* NbPS (Immm): r2SCAN CIE 1976 lightness 72, a* value -1, colour coordinate b* -2, CIELAB chroma 2
* Sn3Zn6Ca2 (P-62m, #189): r2SCAN CIE 1976 lightness 81, a* value -3, colour coordinate b* -6, CIELAB chroma 7
* TiPt3Cu2 (Cmmm): r2SCAN CIE 1976 lightness 82, a* value -4, colour coordinate b* -1, CIELAB chroma 4
* InZn2Sc (Ama2, #40): r2SCAN CIE 1976 lightness 80, a* value 1, colour coordinate b* 1, CIELAB chroma 2
* Pt6Ca2Sb (C2/m, #12): r2SCAN CIE 1976 lightness 79, a* value 3, colour coordinate b* 3, CIELAB chroma 4
* SrMgSb2 (Pnma): r²SCAN+rVV10 CIE 1976 lightness 65, a* value 6, colour coordinate b* -2, CIELAB chroma 6
* IrNi2Sb6 (P-31m, #162): r2SCAN CIE 1976 lightness 84, a* value -2, colour coordinate b* 0.00, CIELAB chroma 2
* AlNiY3 (Pnma, #62): r2SCAN CIE 1976 lightness 79, a* value 0.00, colour coordinate b* 0.00, CIELAB chroma 0.00